DFT results

Compound & Symmetry & System & Method & Result \\
\hline
GaGeO$_{3}$ & P$\bar{3}$1m, No. 162 & In$_\text{Ge}$ center & the study of a defect (r²SCAN, against HSE06's band edges, with one trapped carrier's self-interaction removed) & defect formation energy for a midgap Fermi level, minimized over the allowed atomic chemical potentials 2.01 eV \\
M'-LuTaO$_{4}$ & P2/c, No. 13 & Sr$_\text{Lu}$ center & the study of a defect (r²SCAN, against HSE06's band edges, with one trapped carrier's self-interaction removed) & defect formation energy for a midgap Fermi level, minimized over the allowed atomic chemical potentials 0.49 eV \\
beta-Ga$_{2}$O$_{3}$ & - & Mg$_\text{Ga}$ center & the study of a defect (r²SCAN, against HSE06's band edges, with one trapped carrier's self-interaction removed) & defect formation energy for a midgap Fermi level, minimized over the allowed atomic chemical potentials 1.02 eV \\
YAl$_{2}$N$_{3}$ & Cmc2$_{1}$, No. 36 & Li$_\text{i}$ center & the study of a defect (r²SCAN, against HSE06's band edges) & defect formation energy for a midgap Fermi level, minimized over the allowed atomic chemical potentials 0.37 eV; interstitial E$_{f}$ at E$_{F}$ = E$_{g}$/2 (elemental chemical potential) 0.37 eV \\
CdZnTe2 & I-42d & Cu on Zn's site & the study of a defect (r²SCAN+rVV10, against HSE06's band edges) & defect formation energy for a midgap Fermi level, minimized over the allowed atomic chemical potentials 0.04 eV \\
4H-SnS$_{2}$ & P6$_{3}$mc, No. 186 & Fe$_\text{Sn}$ center & the study of a defect (r²SCAN+rVV10, against HSE06's band edges) & defect formation energy for a midgap Fermi level, minimized over the allowed atomic chemical potentials 1.21 eV \\
Zn$_{4}$V$_{2}$O$_{9}$ & P2$_{1}$, No. 4 & Na$_\text{Zn}$ center & the study of a defect (r²SCAN, against HSE06's band edges, with one trapped carrier's self-interaction removed) & defect formation energy for a midgap Fermi level, minimized over the allowed atomic chemical potentials 0.69 eV \\
Bi2S3 & Pnma & interstitial Ni & the study of a defect (r²SCAN+rVV10, against HSE06's band edges) & defect formation energy for a midgap Fermi level, minimized over the allowed atomic chemical potentials 0.15 eV; interstitial E$_{f}$ at E$_{F}$ = E$_{g}$/2 (elemental chemical potential) -0.13 eV \\
6H-SiC & P63mc & Cu on Si's site & the study of a defect (r²SCAN, against HSE06's band edges) & defect formation energy for a midgap Fermi level, minimized over the allowed atomic chemical potentials 4.66 eV; defect formation energy at mid-gap on the lowest-energy site under the most favorable growth conditions 4.66 eV \\
Ag$_{2}$HgGeSeS$_{3}$ & Cm, No. 8 & Co$_\text{Ag}$ center & the study of a defect (r²SCAN, against HSE06's band edges) & defect formation energy for a midgap Fermi level, minimized over the allowed atomic chemical potentials 0.14 eV \\
ordered InAs$_{0.75}$P$_{0.25}$ & Pmm2, No. 25 & Ca$_\text{In}$ center & the study of a defect (r²SCAN+rVV10, against HSE06's band edges) & defect formation energy for a midgap Fermi level, minimized over the allowed atomic chemical potentials 1.66 eV; defect formation energy at mid-gap on the lowest-energy site under the most favorable growth conditions 1.66 eV \\
CuAlTe2 & I-42d & Fe on Al's site & the study of a defect (r²SCAN, against HSE06's band edges) & defect formation energy for a midgap Fermi level, minimized over the allowed atomic chemical potentials 0.07 eV \\
SrO$_{3}$ & Aea2, No. 41 & Li$_\text{Sr}$ center & the study of a defect (r²SCAN, against HSE06's band edges, with one trapped carrier's self-interaction removed) & defect formation energy for a midgap Fermi level, minimized over the allowed atomic chemical potentials -0.17 eV \\
Y$_{2}$ScN$_{3}$ & P$\bar{3}$m1, No. 164 & Ag$_\text{i}$ center & the study of a defect (r²SCAN, against HSE06's band edges) & defect formation energy for a midgap Fermi level, minimized over the allowed atomic chemical potentials 5.46 eV; interstitial E$_{f}$ at E$_{F}$ = E$_{g}$/2 (elemental chemical potential) 5.46 eV \\
Mg$_{2}$Ge$_{2}$As$_{3}$P & C2, No. 5 & Se$_\text{i}$ center & the study of a defect (r²SCAN, against HSE06's band edges) & defect formation energy for a midgap Fermi level, minimized over the allowed atomic chemical potentials 2.86 eV; interstitial E$_{f}$ at E$_{F}$ = E$_{g}$/2 (elemental chemical potential) 1.16 eV \\
BaSr$_{3}$Ti$_{4}$O$_{12}$ & I4mm, No. 107 & H$_\text{i}$ center & the study of a defect (r²SCAN, against HSE06's band edges) & defect formation energy for a midgap Fermi level, minimized over the allowed atomic chemical potentials 0.44 eV \\
HP3-SiS$_{2}$ & - & Ni$_\text{Si}$ center & the study of a defect (r²SCAN, against HSE06's band edges) & defect formation energy for a midgap Fermi level, minimized over the allowed atomic chemical potentials 1.43 eV \\
MgCdZn$_{2}$Se$_{4}$ & I$\bar{4}$2m, No. 121 & Ga$_\text{i}$ center & the study of a defect (r²SCAN+rVV10, against HSE06's band edges) & defect formation energy for a midgap Fermi level, minimized over the allowed atomic chemical potentials 1.80 eV; interstitial E$_{f}$ at E$_{F}$ = E$_{g}$/2 (elemental chemical potential) 1.80 eV \\
Ga$_{7}$Te$_{10}$ & R32, No. 155 & Fe$_\text{i}$ center & the study of a defect (r²SCAN+rVV10, against HSE06's band edges) & defect formation energy for a midgap Fermi level, minimized over the allowed atomic chemical potentials 1.35 eV; interstitial E$_{f}$ at E$_{F}$ = E$_{g}$/2 (elemental chemical potential) 1.35 eV \\